Calculated properties

ωB97M-V//r2SCAN+rVV10 run on Si(001)-(2×1)-H surface, reaction SnH4(g) + H* → SnH3* + H2(g) (exchange with a surface group; the two bonds swap partners) at a surface Ge atom next to Ge, A = 2.36 nm² per surface cell (remark: not checked against measurements) finished: activation barrier (from the adsorbed state) = 2.19 eV, transition-state energy (relative to the separated reactants) = 1.88 eV, reverse barrier (from the adsorbed products) = 2.58 eV, overall barrier (largest rise from any state to a later one, desorption included) = 2.19 eV
rev-vdW-DF2//r2SCAN+rVV10 run on clean (0001) facet of Ru, reaction Ti(NMe2)4 → C8H23N4Ti* + H* (by C-H scission; Ti(NMe2)4 = tetrakis(dimethylamido)titanium), A = 1.01 nm² per cell (remark: r2SCAN+rVV10 missed its lab check on barriers; crowded by its periodic images) finished: activation barrier (from the adsorbed state) = 0.37 eV, transition-state energy (relative to the separated reactants) = -2.65 eV
HSE06-D3(BJ)//r2SCAN+rVV10 with a ωB97M-V cluster correction run on low-cristobalite SiO2(101) carrying 4.9 single silanol (≡Si–OH) sites per nm², etch step (*O)3SiH + HCl(g) → (*O)2SiHCl + *OH (HCl breaking the Si-O back bond), simulation cell of 1.63 nm² (remark: r2SCAN+rVV10 missed its lab check on barriers) finished: activation barrier (from the adsorbed state) = 1.54 eV, transition-state energy (relative to the separated reactants) = 1.06 eV, reverse barrier = 0.41 eV
ωB97M-V//r2SCAN+rVV10 run on Cl-passivated Si(100)-2×1 with each dimer atom bonded to one Cl, reaction Cl* + AsH3 → AsH2* + HCl, A = 1.18 nm² per cell (remark: r2SCAN+rVV10 missed its lab check on barriers) finished: activation barrier (from the adsorbed state) = 1.23 eV, transition-state energy (relative to the separated reactants) = 1.06 eV
rev-vdW-DF2//r2SCAN+rVV10 run on pristine monoclinic ZrO2(-111), etch step *ZrCl + *O + HCl(g) → *ZrCl-Cl + *O-H (HCl splitting its H-Cl bond; once the site has reacted with 1 HCl), surface area of 1.33 nm² per cell (remark: not checked against measurements; a barrierless path may exist; a higher saddle may lie on the way; no saddle was found) finished: activation barrier (from the start of the path) = 0.32 eV
rev-vdW-DF2//r2SCAN+rVV10 run on OH-terminated amorphous Al2O3 (7.2 OH nm⁻²), reaction SiMe3(NEt2) → SiMe3* + NEt2* (SiMe3(NEt2) = (diethylamino)trimethylsilane), A = 1.11 nm² per cell (remark: r2SCAN+rVV10 missed its lab check on barriers; one patch of a glass that a learned potential made; the slab has a lower form) finished: activation barrier (from the adsorbed state) = 1.59 eV, transition-state energy (relative to the separated reactants) = 0.59 eV
r2SCAN+rVV10 run on clean (110) facet of W, reaction BuCCH → C6H9* + H* (by C-H scission; BuCCH = 1-hexyne), A = 1.13 nm² per cell (remark: this method missed its lab check on barriers) finished: activation barrier (from the adsorbed state) = 1.20 eV, transition-state energy (relative to the separated reactants) = -3.96 eV
HSE06-D3(BJ)//r2SCAN+rVV10 run on OH- and NH-terminated β-Si3N4(0001) (6.0 OH/nm², 6.0 NH/nm²), reaction O-H* + HfCp2Me2 → O-Hf(C5H5)2Me* + CH4 (HfCp2Me2 = bis(cyclopentadienyl)dimethylhafnium), A = 1.50 nm² per cell (remark: r2SCAN+rVV10 missed its lab check on barriers; the slab has a lower form) finished: activation barrier (from the adsorbed state) = 0.46 eV, transition-state energy (relative to the separated reactants) = -0.32 eV
optB88-vdW//r2SCAN+rVV10 run on clean (110) facet of Mo, reaction MoO2Br2 → MoO2Br2* (between the inhibitors) at a full inhibitor layer of bis(dimethylamino)dimethylsilane (bound by SiMe2(NMe2)2 → SiC6H17N2* + ½ H2; 2.0 per nm²), A = 1.54 nm² per cell (remark: not checked against measurements; the adsorbed precursor is ionized, so this holds only at about one per cell; the inhibitors move aside, over an unknown barrier; the top may be a constrained point on the way into the layer) finished: activation barrier (from the adsorbed state) = 0.28 eV
HSE06-D3(BJ)//r2SCAN+rVV10 run on otherwise H-terminated 4H-SiC(000-1), reaction CH3Cl(g) → CH3* + Cl* (dissociative adsorption) at two neighbouring top atoms (bare C and bare C), A = 0.98 nm² per surface cell (remark: r2SCAN+rVV10 missed its lab check on barriers; a higher saddle may lie on the way; a spin crossing wasn't calculated) finished: activation barrier (from the adsorbed state) = 1.19 eV, transition-state energy (relative to the separated reactants) = 0.84 eV, reverse barrier = 4.59 eV, overall barrier (largest rise from any state to a later one) = 1.19 eV
HSE06-D3(BJ)//r2SCAN+rVV10 run on amorphous HfO2 with 6.7 OH per nm², reaction Hf(NMe2)4 → HfC8H24N4(H)* (in which the surface's O-H bond parts, with what it took from the surface in brackets; Hf(NMe2)4 = tetrakis(dimethylamido)hafnium) at a full inhibitor layer of 1,3-dimethylimidazol-2-ylidene (bound by IMe + H* → C5H9N2*; 0.8 per nm²), 1.19 nm² cell (remark: not checked against measurements; crowded by its periodic images; one patch of a glass that a learned potential made) finished: activation barrier (from the adsorbed state) = 0.71 eV
rev-vdW-DF2//r2SCAN+rVV10 run on hydroxyl-terminated β-Ga2O3(010), 5.8 terminal OH and 5.8 bridging OH per nm², reaction O-GaMe2* + N2O → O-GaMe(OMe)* + N2 (oxidant's insertion; following O-H* + GaMe3 → O-GaMe2* + CH4; the grafted Ga is bonded to one O and one OH of the surface), A = 1.37 nm² per surface cell (remark: not checked against measurements) finished: activation barrier (from the adsorbed state) = 1.98 eV, transition-state energy (relative to the separated reactants) = 1.69 eV, reverse barrier (from the adsorbed products) = 4.53 eV, overall barrier (largest rise from any state to a later one, desorption included) = 1.98 eV
HSE06-D3(BJ)//r2SCAN+rVV10 with a ωB97M-V cluster correction run on Ge(100)-(2×1), with one Cl on each dimer atom, etch step (*Ge)GeCl3 + *Ge-Cl → *Ge-*Ge + GeCl4(g), where the two that stay were already bonded before the step (GeCl4 leaving, with a neighbour's Cl; once the site has reacted with 2 HCl), 1.28 nm² cell (remark: r2SCAN+rVV10 missed its lab check on barriers; includes the strain of a crowded layer) finished: activation barrier = 1.67 eV, reverse barrier (from the adsorbed products) = 0.86 eV
r2SCAN+rVV10 run on Co(0001) bearing 1.2 terrace I per nm², etch step *Co + *I → CoI(g) (the Co is an adatom, and takes I from the terrace), surface area of 0.84 nm² per cell (remark: not checked against measurements; a higher saddle may lie on the way) finished: activation barrier = 0.16 eV, reverse barrier (from the adsorbed products) = 0.14 eV
HSE06-D3(BJ)//r2SCAN+rVV10 run on amorphous MoO3 with 4.1 OH per nm² (a model of molybdenum's native oxide), reaction O-H* + MoO2(acac)2 → O-MoO(OH)(acac)2* (MoO2(acac)2 = bis(acetylacetonato)dioxomolybdenum), 1.46 nm² cell (remark: r2SCAN+rVV10 missed its lab check on barriers; from a constrained structure, not a true saddle; one patch of a glass that a learned potential made) finished: activation barrier (from the adsorbed state) = 0.86 eV, transition-state energy (relative to the separated reactants) = -0.81 eV
RPBE//r2SCAN+rVV10 run on Au(111) bearing 0.9 terrace F per nm², etch step *Au + *F → AuF(g) (the Au is an adatom, and takes F from the terrace), surface area of 1.16 nm² per cell (remark: not checked against measurements; a higher saddle may lie on the way) finished: activation barrier = 0.00 eV, reverse barrier (from the adsorbed products) = 0.17 eV, overall barrier (largest rise from any state to a later one, desorption included) = 1.33 eV